Simulation summary

With DFT (PBE), we obtain for ZrTe (P-6m2) (-0.75% biaxial strain in the (0001) plane) (remark: doubtful) a density of states within about 0.2 eV of the Fermi level of 0.149 states/eV per atom.